{"formula": "monoclinic HfO2", "case": "Si_Hf–C_O pair, O site surrounded by 4 Hf atoms averaging 2.20 Å away, m_tot(q = -1) = 1 μB, m_tot(q = -2) = 0 μB", "xc": "HISS", "remark": "one charge is never the lowest (negative U); the host also self-traps holes; such values missed their lab check", "emission FWHM at 0 K for hole capture in charge state -2 [eV]": 0.53}
{"formula": "4H-SiC", "case": "O_C–N_C pair, C(h)–C(h) pair, M = 1 μB (q = +2), M = 0 μB (q = +1), metastable at q = +1", "xc": "DD-r2SCAN", "remark": "the pair isn't bound at some charges; such values missed their lab check", "0 K emission peak width (FWHM) for capture of a CBM electron by the +2 charge state [eV]": 0.31, "emission FWHM at 0 K for hole capture in charge state +1 [eV]": 0.57}
{"formula": "α-quartz SiO2", "case": "C_O–As_Si pair, total magnetic moment 2 μB for q = +3 and 1 μB for q = +2, metastable configuration at q = +2", "xc": "HISS", "remark": "it has rearranged away from the named sites; one charge is never the lowest (negative U); the same atoms are lower as another defect; the spin is unsure; the pair isn't bound at some charges; an unsure charge correction; such values missed their lab check", "0 K emission peak width (FWHM) for capture of a CBM electron by the +3 charge state [eV]": 0.67}
{"formula": "β-Si3N4", "sg": "#176", "case": "H_i–Ge_Si pair, total magnetic moment 1 μB for q = -2 and 0 μB for q = -3, metastable configuration at q = -3", "xc": "DD-r2SCAN", "remark": "it has rearranged away from the named sites; one charge is never the lowest (negative U); the pair isn't bound at some charges; such values missed their lab check", "emission FWHM at 0 K for hole capture in charge state -3 [eV]": 0.61}
{"formula": "rutile TiO2", "sg": "P42/mnm", "case": "Ir on Ti's site, net spin 2 μB at charge +3 and 3 μB at charge +2", "xc": "DD-r2SCAN", "remark": "the spin is unsure; depends on the cell's size; such values missed their lab check", "0 K emission peak width (FWHM) for capture of a CBM electron by the +3 charge state [eV]": 0.48}
{"formula": "sapphire (Al2O3)", "case": "Cu_i, spin magnetic moments of 2 and 1 μB in charge states +3 and +2, respectively", "xc": "hybrid DFT (HSE06)", "remark": "such values missed their lab check", "0 K emission peak width (FWHM) for capture of a CBM electron by the +3 charge state [eV]": 0.73}
{"formula": "monoclinic ZrO2", "sg": "#14", "case": "substitutional vanadium impurity at the Zr site, spin magnetic moments of 2 and 3 μB in charge states -1 and -2, respectively", "xc": "HISS", "remark": "the host also self-traps holes; such values missed their lab check", "emission FWHM at 0 K for hole capture in charge state -2 [eV]": 0.57}
{"formula": "cubic C", "sg": "#227", "case": "Y_C, spin magnetic moments of 1 and 0 μB in charge states 0 and -1, respectively", "xc": "hybrid DFT (HSE06)", "remark": "such values missed their lab check", "0 K emission peak width (FWHM) for capture of a CBM electron by the 0 charge state [eV]": 0.21}
{"formula": "diamond cubic Si", "case": "N_i–C_i pair, spin magnetic moments of 1 and 0 μB in charge states 0 and -1, respectively", "xc": "hybrid DFT (HSE06)", "remark": "such values missed their lab check", "0 K emission peak width (FWHM) for capture of a CBM electron by the 0 charge state [eV]": 0.14, "emission FWHM at 0 K for hole capture in charge state -1 [eV]": 0.14}
{"formula": "cubic Y2O3", "case": "substitutional vanadium impurity at the Y site, Y site surrounded by 6 O atoms averaging 2.28 Å away, m_tot(q = +3) = 1 μB, m_tot(q = +2) = 0 μB", "xc": "HISS", "remark": "such values missed their lab check", "0 K emission peak width (FWHM) for capture of a CBM electron by the +3 charge state [eV]": 0.56}
{"formula": "β-Ga2O3", "case": "V_Ga–Ca_Ga pair, on Ga bonded to 4 O at 1.84 Å on average and Ga bonded to 6 O at 2.00 Å on average, magnetization 2 μB per cell at charge 0 and 1 μB per cell at charge -1", "xc": "HISS", "remark": "the same atoms are lower as another defect; such values missed their lab check", "0 K emission peak width (FWHM) for capture of a CBM electron by the 0 charge state [eV]": 0.60}
{"formula": "ZB GaAs", "case": "V_Ga–Si_As pair, spin magnetic moments of 1 and 0 μB in charge states -1 and -2, respectively", "xc": "DFT (r2SCAN)", "remark": "one charge is never the lowest (negative U); depends on the cell's size; such values missed their lab check", "0 K emission peak width (FWHM) for capture of a CBM electron by the -1 charge state [eV]": 0.09, "emission FWHM at 0 K for hole capture in charge state -2 [eV]": 0.07}